DFT results

crystal, space group, functional, result
Ba1 Ca1 S4 Sr2, "Cmmm, orthorhombic", HSE06, Debye temperature from elastic constants 328.3 K
B1 La2 Ni2 Pd4, "I4/mmm, tetragonal", MVS, density of states within about 0.4 eV of the Fermi energy 0.406 states/eV per atom